Simulation summary

Task: estimate the hybrid DFT (HSE06) result for an indium atom occupying a magnesium lattice site (site 2 of 2) in ordered Ba$_{2.5}$Ca$_{0.5}$Mg$_2$ (P4/mmm, tetragonal) (sublattice concentration 1/16).
Answer: near-Fermi-level density of states (DOS, window half-width ≈ 0.4 eV) 0.830 states/eV per atom

Q: What does DFT-PBEsol give for eta-AuSn4 (Ccce)?
A: The near-Fermi-level density of states (DOS, window half-width ≈ 0.4 eV) is 0.431 states/eV per atom.